Simulation summary

## Cl* + H₂O* → OH* + HCl* on Si-terminated Mo₃Si(110)
r2SCAN+rVV10//rev-vdW-DF2 results
remark: the same calculation in rev-vdW-DF2 missed its lab check
activation energy relative to the separately adsorbed reactants: 0.66 eV

## Gd–Ti co-doped polar o-phase HfO₂ (Pca2_1) with Gd on 12.5% and Ti on 6.25% of cation sites, compensated by vacancies on 3.12% of O sites, σ = 0, one Hf₂₆Gd₄Ti₂O₆₂ SQS supercell, coherent polarization reversal with polar/spacer layer exchange
r2SCAN results
remark: the same calculation in r2SCAN+rVV10 missed its lab check; the polar phase is strongly distorted; real films switch at far lower fields
homogeneous-switching coercive field from the path's steepest slope, forward: 15.1 MV/cm
intrinsic coercive field for backward switching, from the steepest slope of the energy path: 3.7 MV/cm

## W(110) (clean surface), reaction MoO2Cl2 → MoOCl2* + O* at a full inhibitor layer of acetic acid (bound by AcOH → C2H3O2* + ½ H2; 7.4 per nm²), 1.48 nm² surface unit cell, gas-phase pressure of 10 Pa
transition-state theory on optB88-vdW//r2SCAN+rVV10 results
remark: not checked against measurements; from a constrained structure, not a true saddle; the adsorbed precursor is ionized, so this holds only at about one per cell; the inhibitors move aside, over an unknown barrier; the top may be a constrained point on the way into the layer; with estimated vibrations
log10 k_fwd (k_fwd in s⁻¹, adsorbed reactant) at 400 °C: -6.8

## InGaZnO₄ (amorphous, low density, 5.24 g/cm³), In atom (bonded to 5 O; 3.59 Å from the defect) at an O vacancy holding two H (charge 0; as two H on metals; the missing O was bonded to 2 In and 2 Zn; nearest metals Zn at 2.1 Å, In at 2.2 Å, Zn at 2.6 Å, In at 3.2 Å and Ga at 3.4 Å)
LAK on r2SCAN geometries results
remark: such values missed their lab check, which had only other elements; a learned potential made the glass; includes a lasting rearrangement of the glass
¹¹⁵In NQCC (C_Q): -199 MHz

## [Hg(NH₃)(OH)(H₂O)₂]⁺(aq), distorted seesaw, singlet
B3LYP-D4/C-PCM with no outer waters results
d(O–H) of the most positively charged hydrogen: 0.970 Å
vibrational zero-point energy: 253.5 kJ/mol
coordination number of mercury: 4

## a-Al₂O₃ (7.2 OH/nm²), reaction PhCOOH → C7H5O2* + H* (by O-H scission; PhCOOH = benzoic acid), cell footprint 1.11 nm²
r2SCAN+rVV10 results
remark: this method missed its lab check on barriers; includes a surface proton's move; one patch of a glass that a learned potential made; other bonds change too; the slab has a lower form
activation barrier from the adsorbed state: 0.30 eV

## dissociative attachment of an electron to the isolated 1:1 tetrahydrofuran adduct of CuCl to give the CuCl⁻ anion and free THF, thf: tetrahydrofuran
B2GP-PLYP-D3(BJ)//ωB97X-D3(BJ) results
remark: not checked against measurements
thermodynamic threshold energy at 0 K: 0.23 eV

## a free-standing (111) film of 4 cation layers cut from polar orthorhombic (Pca21) ZrO2, polar axis c, with 1 × (F⁻ added on the positive face and O replaced by F on the negative face) per 46 Å² cell
one-shot HSE06 on r2SCAN+rVV10 orbitals and geometries results
remark: this method missed its lab check; the k-mesh can miss a band edge
ionization energy from the bulk VBM at the positive polar surface: 8.29 eV
ionisation potential from the bulk valence band maximum at the negatively polarised face: 7.99 eV

## hydroxylated bixbyite In2O3(111), with 3.4 bridging OH per nm², reaction O-H* + O-ZnEt* → (O)2Zn* + C2H6 (later ligand exchange; following O-H* + ZnEt2 → O-ZnEt* + C2H6; the grafted Zn is bonded to one O and one OH of the surface), 1.78 nm² cell
ωB97M-V//r2SCAN+rVV10 results
remark: not checked against measurements; may be largely strain
E_rxn to fully separated products: 1.41 eV
E_rxn, adsorbed final state, no desorption: 1.11 eV
ΔE_des of the gaseous product: 0.30 eV

## the reaction Ti(N(CH3)2)2* + H* → Ti(N(CH3)2)* + HN(CH3)2* on Al-terminated γ-TiAl(110)
r2SCAN+rVV10//rev-vdW-DF2 results
remark: the same calculation in rev-vdW-DF2 missed its lab check; the energy of spin polarization is rev-vdW-DF2's; the saddle is only one stage's, and another may be higher; DFT didn't follow the whole path; the slab's lower magnetic state isn't used
activation energy relative to the separately adsorbed reactants: 1.83 eV

## loss of one F atom from adsorbed AlHF₂ to the Al/Co-terminated CoAl(110) surface, leaving AlHF* and F*
rev-vdW-DF2 results
remark: this method missed its lab check
Ea from the adsorbed reactant: 0.71 eV
energy of the activated complex relative to the reactant in the gas phase: -1.95 eV

## substitutional Zr_Hf defect at the (010) 180° domain wall of Pca2_1 Hf₀.₅Zr₀.₅O₂, tetragonal displacement pattern kept, in-register polar layers, alternating cation planes normal to c, defect charge state 0, fractional position (0, 0, 0) in the nonpolar parent structure, one defect for every 53 Å² of wall
LDA on r2SCAN+rVV10 geometries results
remark: not checked against measurements
defect-to-DW binding energy (positive means attraction): 0.022 eV
absolute domain-to-domain energy difference of the defect: 0.000 eV

## isolated neutral Fe–Br diatomic system, pair energy minus the sum of the isolated-atom energies, lowest state found
scalar-relativistic CCSD(T) results
remark: not checked against measurements
interatomic potential at 0.9 Å: 174.9 eV
interatomic potential at 1 Å: 106.8 eV
interatomic potential at 1.1 Å: 67.04 eV
interatomic potential at 1.2 Å: 41.90 eV
interatomic potential at 1.3 Å: 25.91 eV
interatomic potential at 1.4 Å: 15.57 eV

## wurtzite Al0.67Sc0.33N with Ga on 16.7% of the cation sites, (0001) film at 0% biaxial strain, one quasi-random Al24Sc16Ga8N48 cell
LDA results
remark: the same calculation in HSE06 missed its lab check
calculated Eg (counting any defect levels): 3.19 eV

## (Li, Sc)-codoped w-ZnO with Li on 16.7% and Sc on 16.7% of cation sites, σ = 0, single SQS configuration, Zn₃₂Li₈Sc₈O₄₈
r2SCAN+rVV10 results
mean Z*⊥(O), perpendicular to c: -2.08 e
average Born effective charge of O along the c axis: -2.16 e

## bare Mo(110), reaction HCOOH → O2CH* + H* (by O-H scission), 1.12 nm² cell
rev-vdW-DF2//r2SCAN+rVV10 results
remark: not checked against measurements
E(adsorbed products) − E(separated reactants), with the surface annealed: -2.85 eV

## ionizing collision of an electron with a free CH₂FCN molecule producing CH₂FC + N⁺ + 2e, parent molecule: fluoroacetonitrile
PBE0-D3(BJ)//ωB97X-D3(BJ) results
thermodynamic threshold energy at 0 K: 23.58 eV

## orthorhombic Ta₃N₅, Ni(Ta) center, site 8f (6 × N, mean bond length 2.09 Å)
r2SCAN results
Q_Bader(Ni), q = -1: 1.25 e
Q_Bader(Ni), q = -2: 1.20 e
Q_Bader(Ni), q = -3: 1.15 e

## silicon (111) surface with one Si–H bond per top-layer atom, reaction Si-H* + MgCp2 → Si-Mg(C5H5)* + CpH (ligand exchange on a hydrogen-ended surface), calculated in a cell of 1.15 square nanometers
r2SCAN+rVV10 results
remark: not checked against measurements
binding energy of the reactant to the surface (negative if bound): -0.37 eV
final-state energy with the by-product desorbed, referenced to the isolated reactants: 0.69 eV
energy of the adsorbed products relative to the separated reactants, prior to desorption: 0.32 eV
energy required to desorb the gaseous product: 0.37 eV

## β-Si₃N₄, P(Si)–V(N) pair, charge 0, on the N site with 3 Si at 1.73 to 1.74 Å, atom: P with 3 N at 1.71 to 1.72 Å, part of the defect
HSE06 ΔSCF on r2SCAN geometries results
remark: such values missed their lab check, which had only other elements
P 2p BE shift referenced to the phosphorus-on-silicon defect with charge +1: -2.92 eV

## substitutional As on Si sites at the (111) twin boundary of MnP-type NiSi, one segregated atom for every 1.14 nm² of boundary
PBEsol results
remark: not checked against measurements
segregation energy at the most stable site, relative to a substitutional site in bulk NiSi (negative = favorable segregation): -0.27 eV

## orthorhombic LaSn₂ (#65), structure optimized with r2SCAN, axes chosen so that b > c > a
LAK results
average Fermi velocity: 7.02 ×10⁵ m/s

## SiO₂(101) surface in the α-cristobalite phase with a silanol number of 4.9 OH/nm² (single silanols), etch step (*O)3Si(OCH3) + HF(g) + H2O(g) → (*O)2SiF(OCH3) + *OH + H2O(g) (HF breaking the Si-O back bond, with H2O as the proton's relay), computational cell spanning 1.63 nm² in the surface plane
rev-vdW-DF2//r2SCAN+rVV10 results
remark: r2SCAN+rVV10 missed its lab check on barriers; the product is barely a minimum
ΔE‡_rev (adsorbed products → TS): -0.10 eV

## monoclinic HfO₂, Si(Hf) center, spin-polarized, total moment 0 μB at charge state 0 and 1 μB at charge state -1, not the lowest-energy structure but a metastable one at charge state 0
HSE06 results
remark: such energies were too low in their lab check
vertical excitation energy from the defect level to the CBM, initial charge state -1: 3.13 eV

## gaseous Mo(iPrCp)2H, name: hydridobis(isopropylcyclopentadienyl)molybdenum
r2SCAN-D4//ωB97X-D3(BJ) results
remark: not checked against measurements
ionization energy without geometry relaxation: 5.88 eV
EA (vertical): 0.54 eV
adiabatic EA: 0.74 eV
E(neutral) − E(anion) at the anion's equilibrium geometry: 0.80 eV

## InAs (F-43m) with Si on 3.7% of the As sites (6.6×10²⁰ cm⁻³), periodic array of neutral dopants, at the undoped r2SCAN+rVV10 lattice, no spin-orbit coupling
HSE06 on r2SCAN geometries results
remark: not checked against measurements
hole Fermi energy Ev − EF of the undoped host at equal hole density in the rigid-band approximation: 0.212 eV
rigid-band density of states at the Fermi level of the undoped host at the same hole concentration: 4.8e+21 per eV per cm³

## CH₃C(CH)CH₃* → CH₃C(C)CH₃* + H* on the Mo/N-terminated β-Mo₂N(001) surface
harmonic transition-state theory on rev-vdW-DF2 results
remark: this method missed its lab check on barriers
log10 k_fwd (s⁻¹) at 200 °C: 11.9
log10 k_fwd (s⁻¹) at 300 °C: 12.2
log10 k_fwd (s⁻¹) at 400 °C: 12.4
base-10 logarithm of the per-site reverse rate constant in s⁻¹ at 300 °C and unit coverages: 6.2

## gaseous MgEt, name: ethylmagnesium
ωB97M-V//ωB97X-D3(BJ) results
remark: not checked against measurements
adiabatic EA: 0.86 eV

## S in place of one Rh atom in the top plane of the Rh(111) surface, S relaxes off the site
rev-vdW-DF2 results
vertical position of S above the clean surface's outermost atoms: 0.94 Å
distance of S from the ideal lattice position: 1.29 Å
S–Rh nearest-neighbour distance: 2.22 Å
Bader charge on S: -0.30 e
maximum atomic displacement d_max in the host: 0.20 Å

## the Al adatom on fcc Al(100), in a larger cell of 175 sites, ideal cut
RPBE results
remark: the same calculation in r2SCAN missed its lab check
migration energy Em: 0.35 eV

## amorphous Ga-Zn oxide (Ga:Zn = 5:1), Ga atom (with a share of the trapped electrons; neighbours O at 1.85, 1.97 and 2.01 Å; nearest metal Ga at 2.58 Å; 1.45 Å from the defect) at an O vacancy (charge 0; the missing O was bonded to 3 Ga; nearest metals Ga at 1.4 Å, Ga at 1.5 Å, Ga at 2.1 Å, Ga at 3.2 Å and Ga at 3.3 Å)
HSE06 ΔSCF on r2SCAN geometries results
remark: not checked against measurements; a learned potential made the glass
ΔBE(Ga 2p) relative to the Ga mean in the defect-free film: -0.23 eV

## orthorhombic SrNiIn₄ (#63), structure optimized with r2SCAN, axes chosen so that b > c > a
PBEsol + Boltzmann transport with a constant mean free path results
remark: the same calculation in r2SCAN missed its lab check
apparent carrier concentration from the magnitude of the mean Hall coefficient at 295 K: 16.8 ×10²² cm⁻³
Hall mobility per nm of mean free path at 295 K: 0.230 cm2/V·s